Simulation summary

Compound; Symmetry; System; Theory; Remark; Result
HfO2; Pca21; Ta on Hf's site next to Y on Hf's site; HSE06 hybrid DFT; "some electrons of Ta_Hf–Y_Hf(-6) may be the host's own; Ta_Hf–Y_Hf(-6) may not be converged; some electrons of Ta_Hf(-5) may be the host's own; Ta_Hf(-5) may not be converged"; binding energy (positive if they attract) (Ta_Hf(-5) + Y_Hf(-1) → Ta_Hf–Y_Hf(-6)) -0.40 eV
diamond cubic Si; -; defect pair of a Ni interstitial and a Sb substitutional; HSE06 hybrid DFT; -; binding energy (positive if they attract) (Sb_Si(+1) + Ni_i(0) → Sb_Si–Ni_i(+1)) -0.12 eV
alpha-Al₂O₃; R-3c, no. 167; defect pair of La replacing Al and C replacing Al; HSE06 hybrid DFT; the host may rearrange around C_Al(-2); binding energy (positive if they attract) (C_Al(-2) + La_Al(0) → C_Al–La_Al(-2)) 1.29 eV
monoclinic ZrO₂; P2₁/c, no. 14; defect pair of N replacing O and C replacing O; HSE06 hybrid DFT; "the host may rearrange around C_O(+4); a level of C_O–N_O may be missing"; binding energy (positive if they attract) (C_O(+4) + N_O(-1) → C_O–N_O(+3)) 2.99 eV